Calculated properties

Within mBEEF, Ba3HfSn2O9 in P-3m1 is found to have an average electron effective mass of 0.31 m₀.